| Crystal | Symmetry | Case | Theory | Remark | Result |
|---|---|---|---|---|---|
| Rh | Fm-3m | freestanding 1.1-nm-thick (111)-oriented thin film, 5 atomic layers, with 8 F atoms/nm² adsorbed in an ordered layer on the top face, 300 K, current along [10-1] | RPBE on rescaled r²SCAN geometries | not checked against measurements; for the clean film: functionals differ widely on its moments | ballistic conductance ratio G/G_clean (same crystallographic direction) 0.803 |
| gaseous SnMe3(dmae) | - | name: (2-dimethylaminoethoxo)trimethyltin | ωB97M-V//ωB97X-D3(BJ) | - | N 2p weight in the hole orbital created by vertical ionization 45 %; C 2p weight in the hole orbital created by vertical ionization 21 %; H 1s weight in the hole orbital created by vertical ionization 16 %; O 2p weight in the hole orbital created by vertical ionization 10 %; r_rms (ionized orbital, vertical ionization) 2.3 Å |
| CH3N(CH3)CH2C(CH3)O(ads) → CH3N(CH3)CH2C(CH2)O(ads) + H(ads) on the Cu(111) surface | - | - | RPBE//rev-vdW-DF2 | not checked against measurements | reaction energy relative to isolated adsorbed species, without coadsorbate interactions 0.68 eV |
| wurtzite Al0.75Sc0.25N with Zn on 8.33% of the cation sites and O on 8.33% of the anion sites | - | stress-free, one quasi-random Al32Sc12Zn4N44O4 cell | DFT-PBEsol | not checked against measurements | lattice parameter a 3.232 Å; unit-cell parameter c 5.011 Å |
| the reaction CH3CCHC(CH3)O* → CH3CCH* + CH3CO* on Si-terminated CoSi2(111) | - | - | r²SCAN+rVV10//rev-vdW-DF2 | not checked against measurements | reaction energy relative to isolated adsorbed species, without coadsorbate interactions -0.47 eV |
| near-interfacial V_O in an amorphous SiO2/InGaZnO4 bilayer, both layers amorphous | - | 4.2 Å into the amorphous InGaZnO4 from interface 1, at a site bonded to 1 Ga + 2 In | TASK | one site in one model; a metastable level in HSE06; the glass itself may hold the carrier; a nearby site is lower; a lower state of another sort isn't counted; a lower structure may be missing; the same calculation in HSE06 missed its lab check | +2/+1 CTL referenced to the VBM of amorphous InGaZnO4 2.20 eV |
| polar orthorhombic (Pca21) ZrO2 with Ge on 3.12% of the cation sites | - | stress-free, one quasi-random Zr31GeO64 cell, uniform polarization reversal with the polar and spacer layers swapping roles | r²SCAN+rVV10 | not checked against measurements | polarization reversal barrier 27.3 meV per formula unit; energy offset of the reversed-polarization state from the starting state, without dopant migration 0.0 meV per formula unit; ferroelectric polarization P_s along c, half of the total reversal 2P_s 48.9 μC/cm² |
| Me2S2 adsorbed on hydroxylated α-Al2O3(0001), with 15.3 bridging OH per nm² | - | coverage 0.73 per nm², intact | HSE06-D3//r²SCAN+rVV10 | not checked against measurements | adsorption energy, negative when adsorption is favourable -0.68 eV |
| Mo((CH3)3CN)2(N(CH3)2)2 adsorbed on Mo(110) precovered with 24.0 B per nm² | - | 1.75 nm² cell | rev-vdW-DF2 | this method missed its lab check on clean surfaces; the search may have missed a lower arrangement of the layer; it binds differently on the clean surface | E_ads − E_ads(clean surface), positive if weaker 0.75 eV |
| LiF(100) | - | ligand transfer F* + AlCl(CH3)2 → CH3* + AlFCl(CH3), which hands CH3 to a top Li atom (originally bonded to 5 F), 1.18 nm² cell | HSE06-D3(BJ)//r²SCAN+rVV10 | not checked against measurements | E_ads before reaction (negative = bound) -1.65 eV; E_rxn, isolated reactants to isolated products 1.58 eV; ΔE_rxn (separated reactants → adsorbed products, before desorption) -0.21 eV; product desorption energy 1.79 eV |
| amorphous oxide of In and Ga in the atomic ratio 2:1 | - | In atom (bonded to 5 O at 2.06 to 2.45 Å), defect-free, quenched sample 1 | HSE06 on r²SCAN geometries | such values missed their lab check, which had only other elements; a learned potential made the glass | ¹¹⁵In quadrupole coupling C_Q (eQV_zz/h) 277 MHz |
| gaseous InMe2(NEtMe) | - | name: (ethylmethylamido)dimethylindium | B2GP-PLYP-D3(BJ)//ωB97X-D3(BJ) | not checked against measurements | ionization energy without geometry relaxation 7.41 eV; IP_ad 6.87 eV; adiabatic electron affinity (AEA) 0.28 eV; vertical detachment energy (VDE) of the anion 1.04 eV |
| V2GaC | P63/mmc | - | r²SCAN + Boltzmann transport with electron-phonon scattering | this method missed its lab check on Hall coefficients for a constant mean free path | ordinary Hall effect (OHE) coefficient in a weak a-axis magnetic field at 295 K (negative for electrons) -3.49 ×10⁻¹⁰ m³/C; ordinary weak-field Hall coefficient at 295 K with the field along the c axis (negative for electron-like carriers) 0.250 ×10⁻¹⁰ m³/C; directional mean of the ordinary Hall coefficient for ω_cτ ≪ 1 at 295 K (R_H < 0 for electrons) -2.25 ×10⁻¹⁰ m³/C; phonon-limited Hall mobility at 295 K from direction-averaged transport coefficients 10 cm2/V·s |
| (111) surface of iridium with 25% of its fcc hollows occupied by oxygen in a 2×2 superstructure | - | N atom (bonded to H and 2 C, and to Ir of the surface) of intact adsorbed HNMe2, coverage 0.98 per nm² | RPBE ΔSCF on r²SCAN+rVV10 geometries | its lab check passed, but had no case like this | Fermi-referenced N 1s XPS binding energy calibrated to a single measured peak 399.90 eV |
| Mo(CO)6/hydroxylated m-HfO2(-111), OH density 2.3 nm⁻² terminal and 2.3 nm⁻² bridging | - | coverage 0.76 per nm², intact | RPA@PBEsol//r²SCAN+rVV10 | not checked against measurements; a bond of the surface opens | adsorption energy, negative when adsorption is favourable -0.68 eV |
| single-atom vacancy on body-centred cubic W(111) | - | ideal cut | RPBE | not checked against measurements; this ideal face wouldn't be stable in equilibrium | energy of formation relative to the bulk 0.72 eV |
| amorphous In-Ga-Zn oxide (In:Ga:Zn = 1:4:1) | - | Zn atom (bonded to 4 O at 1.92 to 2.00 Å), defect-free, quenched sample 2 | DFT-r2SCAN | such values missed their lab check; a learned potential made the glass | ⁶⁷Zn quadrupolar coupling constant C_Q -11.7 MHz; η (EFG) 0.59 |
| Rh2Al9 | P21/c | r2SCAN structure, axes a < b < c | DFT-r2SCAN | - | average Fermi velocity 6.35 ×10⁵ m/s |
| zinc-blende GaP | F-43m | H interstitial defect, charge 0, spin 1/2, about C3v symmetry, nucleus: P with 4 Ga at 2.36 to 2.37 Å, 2.37 Å from the atom with the most spin, mean of 3 alike | DFT-HSE06 | this charge is never the stable one; the isotropic part lacks core polarization | smallest-magnitude principal value of the ³¹P hyperfine tensor 63.1 MHz; ³¹P principal hyperfine coupling constant (intermediate in magnitude) 65.1 MHz; largest-magnitude eigenvalue of A(³¹P) 98.2 MHz |
| Cu on Pt's site in free-standing monolayer 1T-PtSe2 | - | - | r²SCAN+rVV10 | - | q at E_F = E_VBM + E_g/2 0.00 e |
| third transition state in the aqueous cleavage of the Si-N bond of Si(SiH3)(NH2)2-NHSiH3 (a cluster model of silicon-rich nitride) by HF | - | 3 further explicit waters, etchant at 1 mol/L, associative path; at this point: Si-O forms | B3LYP-D4/C-PCM | - | silicon–nitrogen separation along the bond to the leaving group 1.745 Å; imaginary frequency (absolute value) 115 cm^-1; Si···O distance for the bond being formed 2.663 Å; angle between the forming bond and the leaving-group bond 173 degrees |
| 4H-SiC | P63mc | Ga on C's site, 4H polytype, hexagonal (h) C site, charge +1, 2 unpaired electrons | DFT-HSE06 | its small supercell probably lowers the symmetry; from a small supercell, whose images affect the defect strongly | d(Ga–Si) to the closest Si atom 2.16 Å; k_stretch(Ga–Si) for the nearest Si 17.1 eV/Å²; interatomic distance r(Ga–Si) to the 2nd through 3rd closest Si atoms 2.22 Å; Ga–Si stretching force constant for the 2nd to 3rd nearest Si atoms 10.7 eV/Å²; distance between Ga and its 4th closest Si neighbour 2.22 Å; bond-stretching force constant k between Ga and its 4th closest Si atom 11.5 eV/Å² |
| amorphous oxide of Ga and Zn in the atomic ratio 1:5 | - | Ga atom (bonded to 4 O at 1.78 to 1.88 Å), defect-free, quenched sample 1 | DFT-r2SCAN | such values missed their lab check; a learned potential made the glass | ⁷¹Ga QCC (C_Q) -20.4 MHz; η (EFG) 0.48 |
| amorphous oxide of In and Ga in the atomic ratio 3:1 | - | H atom (neighbours In at 1.96 Å (which has 5 O), In at 2.05 Å (5 O), In at 2.25 Å (5 O); nearest O at 2.69 and 2.73 Å) at an O vacancy holding one H (charge +1; as H on metal; the missing O was bonded to 3 In and 1 Ga; nearest metals In at 2.0 Å, In at 2.2 Å, In at 2.3 Å, Ga at 2.9 Å and In at 3.7 Å) | LAK on r²SCAN geometries | such values missed their lab check, which had only other elements; a learned potential made the glass | nuclear quadrupole coupling constant C_Q of ²H -0.032 MHz; η (EFG) 0.79 |